Simulation summary

| Formula | Space group | System | Method | Remark | Result |
|---|---|---|---|---|---|
| bare (0001) surface of β-Si3N4 | - | band of the antisymmetric deformation of CH3 bonded to two Si (mixed with the antisymmetric deformation of CH3 bonded to N; the higher in wavenumber of 2 such; one mode per cell) at the reacting site after the step SiMe3(NMe2) → SiMe3* + NMe2*, 1.5 nm² surface cell | r2SCAN+rVV10 | the product may have lower forms | portion of the band attributable to the stated motion 63 % |
| gaseous RhH(SiCl3)Cp(CO) | - | - | ωB97X-D3(BJ) | - | dipole moment 5.15 D |
| 4H-SiC | P63mc | Mg on Si's site next to Mg on Si's site, 4H polytype, charge 0, spin 2, on the hexagonal site of Si and the quasi-cubic site of Si, about C1 symmetry | r2SCAN on HSE06 geometries | such values missed their lab check; a state with opposed spins is lower; the ground state is unsure; not corrected for spin contamination; values under 150 MHz may be the supercell's | electron spin dipole-dipole part of the fine-structure parameter D 498 MHz; absolute value of the rhombic ZFS parameter E (spin-spin part) 21 MHz |
| heavily manganese-doped 3C-SiC (F-43m, doping concentration 1.5×10²¹ cm⁻³, 3.12% C-site substitution) | - | periodic charge-neutral dopants, lattice of the undoped crystal from r2SCAN, site point group m, no spin-orbit coupling | HSE06 on r2SCAN geometries | not checked against measurements; another form is close in energy, and other methods may prefer it | shift on doping of the fourth-lowest level into which the valence band edge splits (minority spin) 0.547 eV; spectral weight of the fourth-lowest level into which the valence band edge splits (minority spin) 13 % |
| atomic Al adsorbed on Pt(111) | - | - | rev-vdW-DF2 | - | shortest interfacial Al–Pt bond, adsorbate Al to surface Pt 2.42 angstrom |
| the gas-phase dissociative ionization e⁻ + Mg(SiMe3)Cl → Mg(SiMe3) + Cl⁺ + 2 e⁻ | - | - | CCSD(T)//ωB97X-D3(BJ) | not checked against measurements | thermodynamic threshold energy at 0 K 17.81 eV |
| Cl_O in amorphous Ga-Zn oxide (Ga:Zn = 5:1) | - | charge -1, as a chloride ion, with two electrons trapped near it, with Cl bonded to Ga at 2.34 Å, Ga at 2.63 Å | r2SCAN meta-GGA | a learned potential made the glass; the ion has left its site, so it's more like an interstitial near a neutral vacancy | highest harmonic LVM wavenumber of the defect in a rigid host 273 cm-1; QTAIM charge of that Cl atom -0.69 e |
| half-monolayer (2×1) phase of O in triply coordinated sites on W(110) | - | surface W atom (bonded to O and 10 W, and to N of the adsorbate; 1.0 Å below the adsorbate-free surface's top heavy atom; one of 2 alike) beside the adsorbed product of the step Ti(NMe2)4 → Ti(NMe2)3* + NMe2*, at a coverage of 0.88/nm² | PBEsol ΔSCF on r2SCAN+rVV10 geometries | its lab check passed, but had no case like this; the product may have lower forms | W 4f7/2 binding energy (referenced to the Fermi level, calibrated to one measured line) 31.53 eV; W 4f7/2 chemical shift referenced to the substrate's own W 4f7/2 line 0.14 eV |
| Mn adatom on Al(100) | - | - | transition-state theory on RPBE with r2SCAN+rVV10's prefactor | the same calculation in r2SCAN+rVV10 missed its lab check on barriers; the prefactor is assumed, and may be tenfold off; only a scale, as the barrier is under 3 kT | rate constant kex(400 °C) per path for exchange with a surface atom 5e+11 s⁻¹ |
| gas-phase dissociative ionization e⁻ + Mg(NHMe)(NEtMe) → Mg(NEtMe) + NHMe⁺ (rearranged) + 2 e⁻ | - | - | CCSD(T)//ωB97X-D3(BJ) | not checked against measurements | thermodynamic threshold energy at 0 K 9.22 eV |
| amorphous ZrO2 on amorphous Al2O3 | - | Al atom (bonded to 3 O at 1.79 to 1.94 Å; 1.6 Å from the defect's centre; 4.1 Å into the amorphous Al2O3 from the interface) at an O vacancy (charge 0; 3.0 Å into the amorphous Al2O3 from the interface) in a stack | HSE06 hybrid DFT | one small model of the interface | IAO partial charge on Al in the ground state 0.87 e |
| non-crystalline In–Ga–Zn oxide with [In]:[Ga]:[Zn] = 3:2:1 | - | O atom (bonded to 3 In and 1 Zn; 3.91 Å from the defect) at an O vacancy holding one H (charge +1; as H on metal; the missing O was bonded to 1 In, 1 Ga and 2 Zn; nearest metals Ga at 1.9 Å, Zn at 2.3 Å, In at 2.5 Å, Zn at 2.6 Å and Ga at 3.2 Å) | LAK on r2SCAN geometries | such values missed their lab check; a learned potential made the glass; includes a lasting rearrangement of the glass | ¹⁷O QCC (C_Q) -3.37 MHz |
| gaseous Mo(NH2)4 | - | name: tetraamidomolybdenum | binary-encounter-Bethe (BEB) theory on G0W0 levels//ωB97X-D3(BJ) | not checked against measurements | total electron ionization cross section at 50 eV 18.7 Å²; total electron ionization cross section at 70 eV 19.5 Å²; total electron ionization cross section at 100 eV 18.9 Å²; total electron ionization cross section at 200 eV 14.9 Å²; total electron ionization cross section at 500 eV 8.77 Å²; total electron ionization cross section at 1000 eV 5.31 Å² |
| non-crystalline In–Ga–Zn oxide with [In]:[Ga]:[Zn] = 1:3:6 | - | Zn atom (bonded to 4 O; 3.50 Å from the defect) at an O vacancy (charge 0; the missing O was bonded to 1 Ga and 3 Zn; nearest metals Zn at 1.4 Å, Ga at 1.6 Å, Zn at 2.4 Å, Zn at 2.6 Å and Zn at 3.3 Å) | HSE06 on r2SCAN geometries | such values missed their lab check; a learned potential made the glass; includes a lasting rearrangement of the glass | ⁶⁷Zn quadrupole coupling constant (C_Q) 17.8 MHz |
| amorphous Ga-Zn oxide (Ga:Zn = 2:1) | - | O atom (bonded to 2 Ga and 1 Zn at 1.84 to 1.96 Å), defect-free, quenched sample 5 | r2SCAN meta-GGA | such values missed their lab check; a learned potential made the glass | ¹⁷O QCC (C_Q) 5.32 MHz; quadrupole asymmetry parameter η 0.49 |
| gas-phase dissociative ionization e⁻ + MnCp(CO)(OH2) → MnCp(CO) + H2O⁺ + 2 e⁻ | - | - | B2GP-PLYP-D3(BJ)//ωB97X-D3(BJ) | not checked against measurements; a ground state's spin is unsure; spin-contaminated | thermodynamic threshold energy at 0 K 12.80 eV |